crystal; symmetry; theory; result
As2Cd4Se3Sn; I-4m2, No. 119; r²SCAN; calculated band gap E_g 0.20 eV
O6TeTi2; C2, No. 5; r2SCAN+rVV10; formation energy -2.59 eV/atom